{"compound": "Si(100)-(2×1):F with one F on each dimer atom", "system": "etch step (*Si)2GeF2 → the surface without it + GeF2(g) (GeF2 leaving; once the site has reacted with 1 F2; Ge in place of the reacting Si atom), simulation cell with a 1.18 nm² cross-section parallel to the surface", "method": "transition-state theory on HSE06-D3(BJ)//r2SCAN+rVV10", "remark": "r2SCAN+rVV10 missed its lab check on barriers; the products lie above the transition state", "log10 k for crossing the barrier at 25 °C (k in s⁻¹)": -21.1, "log10 k for crossing the barrier at 250 °C (k in s⁻¹)": -6.0, "log10 k for crossing the barrier at 600 °C (k in s⁻¹)": 2.1}
{"compound": "α-cristobalite SiO2(101) with single silanols (one OH per surface Si) at 4.9 per nm²", "system": "reaction O-Mo(NtBu)2(NMe2)* + NH3 → O-Mo(NtBu)2(NH2)* + HNMe2 (co-reactant's ligand exchange; following O-H* + Mo(NtBu)2(NMe2)2 → O-Mo(NtBu)2(NMe2)* + HNMe2; the grafted Mo is bonded to one O of the surface), cell cross-section 1.63 nm² parallel to the surface", "method": "transition-state theory on rev-vdW-DF2//r2SCAN+rVV10", "remark": "r2SCAN+rVV10 missed its lab check on barriers; a higher saddle may lie on the way; a lower path may exist", "log10(k/s⁻¹) from the adsorbed state at 300 °C": 2.8, "log10(k/s⁻¹) from the adsorbed state at 400 °C": 4.2}
{"compound": "clean Si(001)-2×1 terminated by a monolayer of Ge", "system": "reaction Si2H6(g) → SiH3* + SiH3* (dissociative adsorption; the two halves go to neighbouring atoms of two dimers in one row) at whichever two nearby dimer atoms give the lowest path (bare Ge and bare Ge), cell cross-section 2.36 nm² parallel to the surface", "method": "transition-state theory on HSE06-D3(BJ)//r2SCAN+rVV10", "remark": "r2SCAN+rVV10 missed its lab check on barriers; a lower path may exist", "log10(k/s⁻¹) from the adsorbed state at 800 °C": 7.5, "log10(k/s⁻¹) from the adsorbed state at 1000 °C": 8.2}